Simulation summary

NbTiCrO6 (space group P-421m) by hybrid DFT (HSE06) → computed smallest direct band-gap energy Eg,dir 3.44 eV
In2Te3Se2 (space group C2/m) by r2SCAN+rVV10 → computed smallest direct band-gap energy Eg,dir 1.12 eV